Computed values

## Ca2LaPt2PdGe3 [Amm2, no. 38], on the lattice of Ca2LaPt2PdSn3
PBEsol results
remark: doubtful: the result may have an error that comes from the set-up or the analysis
mean distance between the Ge site and its first-shell neighbors: 2.997 angstrom

## ordered Sr1.5Ca1.5Ge5 [C2, no. 5]
r2SCAN results
mean distance between the Ge site and its first-shell neighbors: 3.117 angstrom